DFT results

When the (101̄1) surface of SnTe₂ (tin ditelluride) (space group P3̄m1, trigonal) (9.3 Å thick layer) is calculated with optB86b-vdW, the work function φ is 4.93 eV.
We ran HSEsol on the SrMg₂InGe(100) surface (space group I4mm, tetragonal) (6.8 Å thick layer) and found that its work function φ is 3.48 eV.
When the VCo₂Ni(0001) surface (space group R3̄m, rhombohedral) (6.0 Å thick layer) is calculated with r2SCAN meta-GGA (remark: doubtful), the work function φ is 5.08 eV.
We ran r²SCAN+SOC on the Sc₂RuSn(110) surface (space group P4/mmm, tetragonal) (4.5 Å thick layer) and found that its work function φ is 3.74 eV.